Simulation summary

Q: What does PET-OMAD-S (machine-learned potential) give for sinoite (Si2N2O) ((001) biaxial strain, ε = +1.5%)?
A: The E(ε) − E(0) is 5.764 meV per atom and the mean biaxial stress (tension positive) is 5.051 GPa.